[PBEsol] 4H-germanium (0001) surface, hydrogen-terminated film, 13.2 Å thick: E_surf with the bulk solid and H₂ molecules as reference states = 0.266 J m⁻²
[PBE] NiAs-type SnAu (11-20) surface, d_slab = 4.3 Å: E_surf = 0.66 J m⁻²